1. gaseous Mn(OH)2, name: dihydroxomanganese: ωB97X-D3(BJ) zero-point energy 0.657 eV, lowest harmonic wavenumber ν̃_min 113 1/cm, highest harmonic frequency 3976 1/cm
2. gaseous WCl2(NH2)⁺, triplet, cation of: amidodichlorotungsten: ωB97X-D3(BJ) (remark: a ground state's spin is unsure) zero-point energy 0.764 eV, lowest harmonic wavenumber ν̃_min 57 1/cm, highest harmonic frequency 3565 1/cm
3. gaseous Rh(SiH3)(CO)⁻, doublet, anion of: carbonyl(silyl)rhodium: ωB97X-D3(BJ) zero-point energy 0.827 eV, highest harmonic frequency 2060 1/cm
4. gaseous AlMe3(py)⁻, doublet, anion of: trimethyl(pyridine)aluminium: ωB97X-D3(BJ) zero-point energy 5.268 eV
5. gaseous SF4Cl⁺, singlet, cation of: chlorotetrafluorosulfur: ωB97X-D3(BJ) zero-point energy 0.447 eV, lowest harmonic wavenumber ν̃_min 160 1/cm, highest harmonic frequency 1045 1/cm
6. gaseous TaCl4(dmp), name: tetrachloro(3-dimethylaminopropyl)tantalum: ωB97X-D3(BJ) zero-point energy 4.812 eV
7. gaseous NbOBr⁻, quartet, anion of: bromooxoniobium: ωB97X-D3(BJ) zero-point energy 0.080 eV
8. gaseous GaCl2(OMe)⁺, doublet, cation of: dichloro(methoxo)gallium: ωB97X-D3(BJ) zero-point energy 1.125 eV, lowest harmonic wavenumber ν̃_min 16 1/cm, highest harmonic frequency 3173 1/cm
9. gaseous Ge(OEt)⁺, singlet, cation of: ethoxogermanium: ωB97X-D3(BJ) zero-point energy 1.922 eV
10. gaseous Mo(dmae)2, name: bis(2-dimethylaminoethoxo)molybdenum: ωB97X-D3(BJ) (remark: a ground state's spin is unsure) zero-point energy 7.926 eV
11. gaseous FeBr(CO)4⁻, singlet, anion of: bromotetracarbonyliron: ωB97X-D3(BJ) zero-point energy 0.948 eV
12. gaseous CHF2CF2CH2F, name: 1,1,2,2,3-pentafluoropropane: ωB97X-D3(BJ) zero-point energy 1.817 eV
13. gaseous Hf(CH2Ph)Cl3⁺, doublet, rearranged, cation of: (benzyl)trichlorohafnium: ωB97X-D3(BJ) zero-point energy 3.326 eV
14. gaseous RhCp(NMe3)⁻, doublet, anion of: (cyclopentadienyl)(trimethylamine)rhodium: ωB97X-D3(BJ) (remark: a ground state's spin is unsure; the ion is at best metastable) zero-point energy 5.552 eV
15. gaseous InI2⁻, singlet, anion of: indium diiodide: ωB97X-D3(BJ) zero-point energy 0.021 eV
16. gaseous Se(NCO)2⁻, doublet, anion of: bis(isocyanato)selenium: ωB97X-D3(BJ) zero-point energy 0.667 eV, lowest harmonic wavenumber ν̃_min 30 1/cm, highest harmonic frequency 2299 1/cm
17. gaseous RhCl2(OH)⁺, doublet, cation of: dichloro(hydroxo)rhodium: ωB97X-D3(BJ) zero-point energy 0.446 eV, lowest harmonic wavenumber ν̃_min 92 1/cm, highest harmonic frequency 3683 1/cm
18. gaseous IrClBr⁻, triplet, anion of: bromochloroiridium: ωB97X-D3(BJ) zero-point energy 0.045 eV
19. gaseous TeMe(SH)⁺, doublet, cation of: methyl(sulfanyl)tellurium: ωB97X-D3(BJ) zero-point energy 1.274 eV, lowest harmonic wavenumber ν̃_min 102 1/cm, highest harmonic frequency 3202 1/cm
20. gaseous NbF5(NH3), name: amminepentafluoroniobium: ωB97X-D3(BJ) zero-point energy 1.377 eV
21. gaseous CdF⁻, singlet, anion of: cadmium monofluoride: ωB97X-D3(BJ) zero-point energy 0.020 eV, harmonic frequency ωe 318 1/cm
22. gaseous Sn(acac)⁺, singlet, cation of: (acetylacetonato)tin: ωB97X-D3(BJ) zero-point energy 3.083 eV
23. gaseous MoCl3(NH2)⁺, doublet, cation of: amidotrichloromolybdenum: ωB97X-D3(BJ) zero-point energy 0.813 eV, lowest harmonic wavenumber ν̃_min 49 1/cm, highest harmonic frequency 3580 1/cm
24. gaseous TaCl4(OPh)⁺, doublet, cation of: tetrachloro(phenoxo)tantalum: ωB97X-D3(BJ) zero-point energy 2.733 eV
25. gaseous Sn(allyl)2⁺, doublet, rearranged, cation of: bis(allyl)tin: ωB97X-D3(BJ) zero-point energy 3.772 eV
26. gaseous Si(OtBu)3⁺, singlet, cation of: tris(tert-butoxo)silicon: ωB97X-D3(BJ) zero-point energy 10.434 eV
27. gaseous ScCl2(SH), name: dichloro(sulfanyl)scandium: ωB97X-D3(BJ) zero-point energy 0.311 eV, lowest harmonic wavenumber ν̃_min 72 1/cm, highest harmonic frequency 2720 1/cm
28. gaseous AsS⁻, triplet, anion of: arsenic monosulfide: ωB97X-D3(BJ) zero-point energy 0.032 eV, harmonic frequency ωe 514 1/cm
29. gaseous SiMe3(OAc)⁻, doublet, anion of: (acetato)trimethylsilane: ωB97X-D3(BJ) (remark: the ion is at best metastable) zero-point energy 4.372 eV
30. gaseous CCl2Br2, name: dibromodichloromethane: ωB97X-D3(BJ) zero-point energy 0.241 eV, lowest harmonic wavenumber ν̃_min 159 1/cm, highest harmonic frequency 828 1/cm
31. gaseous ZnH(tBu)⁺, doublet, cation of: (tert-butyl)hydridozinc: ωB97X-D3(BJ) zero-point energy 3.397 eV
32. gaseous SnCl4(OH2)⁺, doublet, cation of: aquatetrachlorotin: ωB97X-D3(BJ) zero-point energy 0.809 eV, lowest harmonic wavenumber ν̃_min 60 1/cm, highest harmonic frequency 3852 1/cm